SevenNet-l3i5 (machine-learned potential) gives tetragonal Al<sub>2</sub>PtNi in P4/mmm (-1.6% uniaxial deformation along [001]) (remark: doubtful: it relaxed to a cell whose proportions differ from the given one's by over 8%; without LO-TO splitting) a highest Γ-point phonon frequency of 333 cm-1.